DFT results

Crystal; Space group; Functional; Remark; Formation energy [eV per atom]
ReMoW2S8; Pmm2; PBE; doubtful: it includes the strain energy of another functional's geometry; -0.7